First-principles data

Calculations on the (111) surface plane of WRuSi (Pnma, No. 62) with DFT-r2SCAN yield a surface energy of 2.50 J/m².